With DFT-LDA, we obtain for BaSrHf2O6 (Amm2) (+1% biaxial strain in the (001) plane) a calculated Eg^dir of 3.653 eV.

With SCAN, we obtain for HfSnTe₄ (I-4, No. 82) ((001)-plane biaxial strain: -1.2%) a calculated Eg^dir of 0.729 eV.